| crystal | system | functional | metastable (3+/4+) thermodynamic transition level above the valence band edge [eV] | metastable (3+/4+) thermodynamic transition level below the conduction band edge [eV] | metastable (+/2+) thermodynamic transition level above the valence band edge [eV] | metastable (+/2+) thermodynamic transition level below the conduction band edge [eV] | metastable (0/+) thermodynamic transition level above the valence band edge [eV] | metastable (0/+) thermodynamic transition level below the conduction band edge [eV] |
|---|---|---|---|---|---|---|---|---|
| monoclinic HfO2 | C on the O site complexed with Lu on the Hf site | HSE06 | 1.71 | 3.97 | 3.28 | 2.41 | 2.99 | 2.69 |